Q: What does AK13 give for AgCuIn2S4 (space group I-4)?
A: The calculated band gap is 1.05 eV.

Task: estimate the DFT-PBEsol result for In<sub>2</sub>AlAs<sub>3</sub> (space group P6<sub>3</sub>mc, No. 186).
Answer: volume 26.3 Å³/atom